Computed values

Sc16Ge15NbO56 (space group R-3m, rhombohedral) by r2SCAN => volume per atom 10.2 Å³ per atom
V12CuB36 (space group P2/m, monoclinic), no spin by r2SCAN => volume per atom 7.8 Å³ per atom
AgSbTe (space group C2/m) by rev-vdW-DF2 => volume per atom 30.4 Å³ per atom
MgIn2Te4 (space group I-4, tetragonal) by r2SCANh => volume per atom 36.0 Å³ per atom
ReCu72Si23 (space group P-6m2, hexagonal), no spin by r2SCAN => volume per atom 11.7 Å³ per atom
As8Te3 (space group R-3m) by r2SCAN+rVV10 => volume per atom 24.4 Å³ per atom
YMg5Pd6 (space group Cmmm, orthorhombic) by r2SCAN => volume per atom 16.8 Å³ per atom
Sb(N3)3 (space group R-3, rhombohedral) by r2SCAN+rVV10 => volume per atom 14.0 Å³ per atom
UNiAs2 (space group P4/nmm) by PBEsol => volume per atom 17.1 Å³ per atom
CaLaGe3 (space group Cmcm, orthorhombic) by r2SCAN => volume per atom 25.2 Å³ per atom
HfCoPb (space group F-43m, cubic), no spin by r2SCAN => volume per atom 19.6 Å³ per atom
Nb5S8 (space group C2/m, monoclinic) by r2SCAN+rVV10 => volume per atom 18.2 Å³ per atom
Pr2ScSi2 (space group P4/mbm) by r2SCAN => volume per atom 24.7 Å³ per atom
Ca16Mg7MoBi16 (space group P1, triclinic) by r2SCAN+rVV10 => volume per atom 30.7 Å³ per atom
Sr2NdRuO6 (space group C2/m) by r2SCAN+rVV10 => volume per atom 14.3 Å³ per atom
InAlTe3 (space group Cc) by r2SCAN+rVV10 => volume per atom 34.0 Å³ per atom